When tetragonal ZrGeO4 (No. 115) is calculated with LDA, the lowest zone-center optical phonon frequency (negative if imaginary) is -96.94 cm^-1.